Calculated properties

crystal, space group, functional, remark, energy of mixing from Ni3RuSi8 and Co3RuSi8 in the Pm-3m structure [meV/atom]
Co2NiRuSi8, #123, RPBE, doubtful: it includes the strain energy of another functional's geometry, -6.477